First-principles data

[HSE06 hybrid DFT] As vacancy near the HfO2/In-terminated InAs(001) interface, InAs side of interface 1 (upper cation-terminated (001) face, against HfO2), 5.0 Å deep, coordinated by 4 In (remark: one site in one model; one charge is only metastable; the defect moves or rebonds away from this site; not converged with the cell's size; this method missed its lab check): thermodynamic charge transition level ε(-1/-3) referenced to the InAs valence band maximum = 1.09 eV, E_C − E_t (-1/-3, InAs) = -0.84 eV, -1/-3 CTL referenced to the VBM of amorphous HfO2 = 3.61 eV, thermodynamic transition level (-1/-3), energy below the conduction band minimum of amorphous HfO2 = 1.94 eV, thermodynamic charge transition level ε(-2/-3) referenced to the InAs valence band maximum = 1.07 eV, E_C − E_t (-2/-3, InAs) = -0.83 eV